With DFT (r2SCAN), we obtain for a (11-20) slab of Ir3Co (R-3m, No. 166) (5.4 Å slab) a net spin moment of 0.62 μB/atom.
With DFT (PBEsol), we obtain for Fe substituting for V in VSe (Cmcm) (1 in 16) a calculated HOMO-LUMO energy gap ΔE_HL of 0.000 eV.
With rVV10, we obtain for a 2D sheet of La2PbI2 (P-3m1, No. 164) (2L) (remark: doubtful: the gap is so narrow that the bands may be inverted) a directional harmonic mean hole mass ⟨1/m_h*⟩⁻¹ of 0.485 m₀.
With DFT (r2SCAN), we obtain for a (010) slab of Ca2O2Cl3 (C2/m, No. 12) (6.0 Å slab) an average distance from each atom to its closest neighbor of 2.194 angstrom, a film thickness measured between the outermost atomic centers of 5.359 angstrom and a shortest nearest-neighbor distance of 1.299 angstrom.
Calculations on a neutral C interstitial defect (C_i) in IrPd2Zn5 (I4/mmm, No. 139) (cell size N_atoms = 32) with hybrid DFT (HSE06) yield an average DOS within approximately ±0.4 eV of the Fermi level of 0.225 states/eV per atom.
With DFT (PBEsol), we obtain for Ge on the Bi site (Ge_Bi) (site 3 of 4) in Bi4Ta2O11 (P-1, No. 2) (sublattice concentration 1/8) a cell parameter a of 6.524 angstrom, a lattice parameter b of 7.618 angstrom, a lattice constant c of 9.920 angstrom, an avg. dopant–NN distance (7 neighbors) of 2.413 angstrom and a volume change per atom of -1.027 %.
Calculations on Mn3CoSe4 (P-43m, No. 215) with PBEsol+DMFT (remark: not the ground state) yield a maximum dynamically screened moment of a d shell in the paramagnetic state of 3.936 μ_B and a max. instantaneous d moment of 4.048 μ_B.
Calculations on Hf2MoWS4Te4 (Cm, No. 8) with rev-vdW-DF2 yield a ΔE_f of -0.76 eV atom⁻¹.
Calculations on a (10-10) surface slab of Mg3Sc3Pd2Au (approximately 12 Å thick, indexed in the ordered unit cell, with In on the outermost Mg sites) with hybrid DFT (HSE06) yield a calculated band gap of 0.00 eV.
Calculations on a (010) slab of SrCaO4 (C2/m, No. 12) (9.5 Å slab) with DFT (PBEsol) yield a surface energy of 0.63 J/m^2.
Calculations on the neutral C vacancy (V_C) (site 1 of 2) in Hf4C3Ge (P63/mmc, No. 194) (supercell size: 48 atoms, reference: pure elements) with DFT (PBEsol) (remark: doubtful) yield a formation enthalpy of 2.12 eV.
With SevenNet-l3i5 (machine-learned potential), we obtain for the (100) surface of YRuSn3 (I4mm) (7.0 Å film) (remark: doubtful: the cell's symmetry or starting geometry may have kept it from a lower structure) a surface energy of 0.54 J/m^2.